DFT results

crystal & symmetry & case & theory & calculated band gap E$_{g}$ [eV] & measured \\
\hline
CaGa$_{3}$Al(100) surface & I4mm & 13.0 Å film & HSE & 0.00 & - \\
Ta$_{5}$W & Cmmm & - & HISS & 0.00 & - \\
FePdP(100) surface & P4/nmm & 10.8 Å film & DFT-LDA & 0.00 & - \\
MgRuRhSi & F-43m & (110) surface, 8.4 Å film & HSE & 0.00 & - \\
HfGe$_{2}$(100) surface & Cmcm & 9.5 Å film & HSE & 0.00 & bulk HfGe2 (Cmcm): band gap = 0 eV (a metal, no gap) \\
NbVO5 & P4/nmm & (100) surface, 13.5 Å film & HSE & 3.36 & - \\
InGa$_{4}$As$_{2}$Sb$_{3}$ & I$\bar{4}$m2 & - & HISS & 0.73 & - \\
Ga$_{3}$PAs$_{2}$ & C2 & - & HSE & 1.83 & - \\